Simulation summary

compound & space group & method & result \\
\hline
Cd2 Mg1 O6 Te1 & P2₁/c, No. 14 & r²SCAN & field gradient Vzz (Mg) 0.52 ×10²¹ V/m²; field gradient's asymmetry (Mg) 0.94; quadrupole coupling size (Mg) 2.52 MHz; highest NQR line (Mg) 0.672 MHz; field gradient Vzz (Cd) -6.30 ×10²¹ V/m²; field gradient's asymmetry (Cd) 0.32 \\
Na1 Np1 O4 & Cmmm, No. 65 & r²SCAN & field gradient Vzz (Na) -0.47 ×10²¹ V/m²; field gradient's asymmetry (Na) 0.36; quadrupole coupling size (Na) 1.17 MHz; highest NQR line (Na) 0.599 MHz; field gradient Vzz (Np) -132 ×10²¹ V/m²; field gradient's asymmetry (Np) 0.58 \\
As2 Ca1 O8 Zr1 & I4̄m2, No. 119 & r²SCAN & field gradient Vzz (Ca) 2.20 ×10²¹ V/m²; field gradient's asymmetry (Ca) 0.00; quadrupole coupling size (Ca) 2.17 MHz; highest NQR line (Ca) 0.465 MHz; field gradient Vzz (Zr) -3.93 ×10²¹ V/m²; field gradient's asymmetry (Zr) 0.00 \\
wurtzite-derived Zn₃MoN₄ & - & r²SCAN & field gradient Vzz (Mo) 1.13 ×10²¹ V/m²; field gradient's asymmetry (Mo) 0.23; quadrupole coupling size (Mo) 0.599 MHz; highest NQR line (Mo) 0.178 MHz \\